Computed values

MoW2NbS8 (space group P3m1, no. 156) was studied in GFN1-xTB (tight binding), where its elastic stiffness coefficient c33 equals 88.56 GPa and its elastic stiffness coefficient c44 equals 2.80 GPa.
AlBaBO3F2 (space group P-62c, no. 190) was studied in PBEsol, where its elastic stiffness coefficient c33 equals 95.40 GPa and its elastic stiffness coefficient c44 equals 40.92 GPa.
hexagonal lithium antimonide was studied in PBEsol, where its elastic stiffness coefficient c33 equals 75.13 GPa, its elastic stiffness coefficient c44 equals 16.14 GPa, its Poisson's ratio from the Hill-averaged bulk and shear moduli equals 0.158, its vL (polycrystal) equals 4.458 km s⁻¹, its polycrystalline shear wave velocity equals 2.843 km s⁻¹ and its elastic Debye temperature θD equals 345.6 K.
Within LDA, KC (space group I41/acd, no. 142) is found to have an elastic stiffness coefficient c33 of 46.08 GPa, an elastic stiffness coefficient c44 of 8.82 GPa, a Poisson's ratio from the Hill-averaged bulk and shear moduli of 0.332, a vL (polycrystal) of 4.836 km s⁻¹, a polycrystalline shear wave velocity of 2.423 km s⁻¹ and an elastic Debye temperature θD of 280.0 K.